First-principles data

| Compound | Space group | System | Functional | Remark | Result |
|---|---|---|---|---|---|
| Zn2AuInO4 | R-3m | - | r2SCAN | the crystal is unstable | reaction energy for release of solid zinc 2.86 eV per Zn atom |
| BiTiO3 | P-1 | - | r2SCAN+U+rVV10 | - | heat of formation -2.40 eV/atom |
| TaFe5C | P4/mmm | - | r2SCAN | - | G 99 GPa; Young's modulus 254 GPa |
| Rb4MoS5 | P21 | start: HSE06 | GW (G₀W₀@HSE06) | - | calculated VBM–CBM gap 1.91 eV |
| ZnAlGeN3 | Pna21 | - | r2SCAN | - | ρ_calc 5.20 g/cc; E_hull (compound itself excluded from the hull) 4 meV/atom; cohesive energy (E_coh) 4.65 eV/atom |
| XeBr2 | Imma | - | r2SCAN+rVV10 | - | calculated VBM–CBM gap 1.88 eV |
| CoNi8 | I4/mmm | - | r2SCAN | - | heat of formation -0.01 eV/atom |
| Ni7Mn23O40 | P-1 | - | r2SCAN+U | - | bulk elastic modulus 173 GPa |
| Ca2Bi2SiO4(PO4)2 | P1 | - | r2SCAN+rVV10 | - | mean Li half-cell voltage on discharge to 1.5 V 2.52 V; capacity for lithium uptake on discharge to 1.5 V 206 mAh/g; volume expansion on discharge to 1.5 V vs. Li metal 19 %; fraction of the capacity that full reduction of Bi could account for 100 % |
| TiW4SiB2 | I4/mcm | - | r2SCAN | - | volume per atom 12.5 Å³ per atom |
| CaNbV2N5(131) surface | Cmcm | - | r2SCAN | - | specific surface energy 1.19 J m⁻² |
| K3DyF6 | P-62m | - | r2SCAN | - | volume per atom 24.5 Å³ per atom |